[LDA] La₃GaO(110) slab in P4/mmm, 10.7 Å film: calculated bandgap = 0.00 eV